DFT results

Within PET-MAD-S 1.6+D3(BJ) (machine-learned potential), TeAsI (P3m1) is found to have a formation energy of -0.3 eV atom⁻¹.

Within DFT-PBEsol, intermetallic Ca₂MgNi₄Al₃ (P-4m2) is found to have a formation energy of -0.3 eV atom⁻¹.

lithium cerium ruthenium oxide (LiCe₂RuO₆) (C2/m) was studied in SevenNet-l3i5 (machine-learned potential), where its formation energy equals -2.5 eV atom⁻¹.

Within DFT-PBEsol, titanium platinum silicide (TiPtSi) (P6₃mc) is found to have a formation energy of -1.0 eV atom⁻¹.